Calculated properties

1. HfZr5P6 (C2/m), tantalum replacing zirconium (site 3 of 3), 1 in 15: r²SCAN substitution energy E_sub 2.12 eV
2. UIrSn (P-62m), Fe substituting for Ir (next to 6 Sn and 3 U), 11.1% Fe: r²SCAN (remark: doubtful) density of states within about 0.4 eV of the Fermi energy 0.835 states/eV per atom, spin polarisation near the Fermi level 67.49 %, maximum local spin moment 2.225 μ_B
3. Sc2Ag2Ti2Se5S3 (Cm): r²SCAN V/N 22.4 Å³/atom
4. Ca2Ru4B2SnSi3 (I4mm): GGA-PBEsol formation enthalpy -0.51 eV atom⁻¹